Simulation summary

Q: What does DFT (PBEsol) give for Al3 In2 P5 in R3m?
A: The cell parameter a is 3.981 angstrom, the lattice parameter c is 48.85 angstrom, the D<sub>calc</sub> is 3.458 g/cm³, the mean nearest-neighbour distance is 2.408 angstrom and the separation of the closest pair of atoms is 2.354 angstrom.

Q: What does DFT (r2SCAN) give for Co2 Fe2 Mn1 in P3m1?
A: The cell parameter a is 2.565 angstrom and the lattice parameter c is 21.17 angstrom.

Task: estimate the hybrid DFT (HSE06) result for K2CdSbH in P21/m.
Answer: cell parameter a 7.517 angstrom, lattice parameter b 4.823 angstrom, lattice parameter c 8.490 angstrom, D<sub>calc</sub> 3.545 g/cm³, mean nearest-neighbour distance 2.570 angstrom and lattice parameter β (conventional cell) 107.5 °

Q: What does DFT (r2SCAN) give for a substitutional osmium impurity at the ruthenium site (Os<sub>Ru</sub>) (site 1 of 3) in Fe1 Ru5 Sc6 in C2/m (1 in 10) (remark: doubtful: the cells may be in different spin or electronic states, so their differences needn't come from the stated change)?
A: The cell parameter a is 7.869 angstrom, the lattice parameter b is 13.62 angstrom and the lattice parameter c is 4.489 angstrom.